Computed values

## monoclinic Ni2Fe5 (C2/m)
DFT (PBE) results
near-Fermi-level density of states (DOS, window half-width ≈ 0.2 eV): 0.911 states/eV per atom
DOS spin polarization near E_F: -35.85 %
maximum site-projected spin moment: 2.436 μ_B

## trigonal VNb3Ta2N6 (P3)
BLYP results
near-Fermi-level density of states (DOS, window half-width ≈ 0.4 eV): 0.246 states/eV per atom
ΔE_mix vs. P-6 Ta5VN6 and P-6 Nb5VN6: 4.066 meV atom⁻¹

## Ni2MnIn (Fm-3m), neutral Mn vacancy, 32-atom cell
DFT (PBEsol) results
average outward movement of the atoms coordinating the defect site: 0.044 Å
maximum displacement of a host atom from its unrelaxed position: 0.050 Å

## cubic ordered Zn0.75Hg0.25Te (P-43m)
RPBE results
mean atomic volume: 33.3 Å³/atom